According to PBE0-D3(BJ)//ωB97X-D3(BJ), the reactant complex of the gas-phase reaction Al(CH3CH(CH3)O)(CH3)2 + Si(NH2)4 → Al(NHSi(NH2)3)(CH3CH(CH3)O)(CH3) + CH4 (singlet; second reactant: a molecular model of an amino group; surface modeled: silicon nitride) (remark: not checked against measurements) has a H_rel (298 K, separated reactants as zero) of -120.6 kJ mol⁻¹.

According to RPBE on r2SCAN geometries, Al diffusion via vacancies in titanium diboride (space group P6/mmm) (Ti sublattice, paired with V_Ti, rich limits at the elemental references or the onset of spontaneous vacancy formation, other compounds not considered) (remark: the same calculation in r2SCAN missed its lab check; may not be converged with the cell's size; diffusion in real samples may be far faster) has a diffusion activation energy at the equilibrium vacancy concentration under Ti-rich conditions of 10.21 eV and a diffusion activation energy at the equilibrium vacancy concentration under B-rich conditions of 7.10 eV.